Simulation summary

r²SCAN run on Rb2SbB3O8 in P21/c finished: elastic constant (C44) = 24.0 GPa, elastic constant (C55) = 35.7 GPa, elastic constant (C66) = 36.5 GPa, elastic constant (C15) = 29.2 GPa, elastic constant (C25) = 14.1 GPa, elastic constant (C35) = 11.6 GPa
r2SCAN+rVV10 run on europium oxybromide in P4/nmm finished: elastic constant (C11) = 143 GPa, elastic constant (C12) = 37.9 GPa, elastic constant (C13) = 26.3 GPa, elastic constant (C33) = 24.5 GPa, elastic constant (C44) = 25.0 GPa, elastic constant (C66) = 41.7 GPa
r²SCAN run on Ag2C2O5 in P1 finished: elastic constant (C24) = -8.4 GPa, elastic constant (C25) = -14.7 GPa, elastic constant (C26) = -14.0 GPa, elastic constant (C34) = -10.2 GPa, elastic constant (C35) = -19.0 GPa, elastic constant (C36) = -5.7 GPa
r2SCAN+rVV10 run on In2Ga3As3S3 in Pmm2 finished: elastic constant (C44) = 25.3 GPa, elastic constant (C55) = 38.0 GPa, elastic constant (C66) = 7.8 GPa
r²SCAN run on Ca2NiRhGa in Imm2 finished: elastic constant (C44) = 23.7 GPa, elastic constant (C55) = 46.8 GPa, elastic constant (C66) = 30.3 GPa
r²SCAN run on CaIr2Al3 in Cmcm finished: elastic constant (C11) = 113 GPa, elastic constant (C12) = 81.7 GPa, elastic constant (C13) = 52.7 GPa, elastic constant (C22) = 195 GPa, elastic constant (C23) = 84.8 GPa, elastic constant (C33) = 306 GPa
r²SCAN run on Ca3AgZn2 in P4/mmm finished: elastic constant (C11) = 55.1 GPa, elastic constant (C12) = 29.4 GPa, elastic constant (C13) = 28.9 GPa, elastic constant (C33) = 55.8 GPa, elastic constant (C44) = 24.6 GPa, elastic constant (C66) = 30.6 GPa
r²SCAN run on CsCl-type rhodium aluminide finished: elastic constant (C11) = 363 GPa, elastic constant (C12) = 142 GPa, elastic constant (C44) = 123 GPa
r²SCAN run on MgAg3Au4 in I4/mmm finished: elastic constant (C11) = 146 GPa, elastic constant (C12) = 101 GPa, elastic constant (C13) = 110 GPa, elastic constant (C33) = 150 GPa, elastic constant (C44) = 45.8 GPa, elastic constant (C66) = 29.8 GPa
r²SCAN run on Sc3NiRu2Sn3 in P-62m finished: elastic constant (C11) = 199 GPa, elastic constant (C12) = 114 GPa, elastic constant (C13) = 95.7 GPa, elastic constant (C33) = 158 GPa, elastic constant (C44) = 69.5 GPa
r²SCAN run on SrY2Ag in P4mm finished: elastic constant (C11) = 68.9 GPa, elastic constant (C12) = 11.3 GPa, elastic constant (C13) = 23.4 GPa, elastic constant (C33) = 61.8 GPa, elastic constant (C44) = 18.7 GPa, elastic constant (C66) = 17.6 GPa
r²SCAN run on NaW2O5(AsO4) in P2_12_12_1 finished: elastic constant (C11) = 125 GPa, elastic constant (C12) = 28.2 GPa, elastic constant (C13) = 27.2 GPa, elastic constant (C22) = 70.5 GPa, elastic constant (C23) = 42.7 GPa, elastic constant (C33) = 61.9 GPa
r²SCAN run on W2Mo5 in C2/m finished: elastic constant (C46) = 0.1 GPa
r2SCAN+rVV10 run on TlEuS2 in R-3m finished: elastic constant (C11) = 81.1 GPa, elastic constant (C12) = 26.2 GPa, elastic constant (C13) = 32.4 GPa, elastic constant (C33) = 61.3 GPa, elastic constant (C44) = 25.3 GPa, elastic constant (C14) = 9.9 GPa
r²SCAN run on Mg6ZnIn5 in P2/m finished: elastic constant (C44) = 24.1 GPa, elastic constant (C55) = 21.8 GPa, elastic constant (C66) = 19.5 GPa, elastic constant (C15) = 2.5 GPa, elastic constant (C25) = 0.4 GPa, elastic constant (C35) = 1.1 GPa
r²SCAN run on Co7Pt3 in C2/m finished: elastic constant (C44) = 146 GPa, elastic constant (C55) = 65.3 GPa, elastic constant (C66) = 147 GPa, elastic constant (C15) = 29.0 GPa, elastic constant (C25) = 8.2 GPa, elastic constant (C35) = -25.7 GPa